WC gives MgCd3Zn2Te5Se [Cm, monoclinic] (remark: doubtful: it includes the strain energy of another functional's geometry) an excess enthalpy over a mechanical mixture of Cm MgCd3Zn2Se6 and Cm MgCd3Zn2Te6 of 19.11 meV per atom.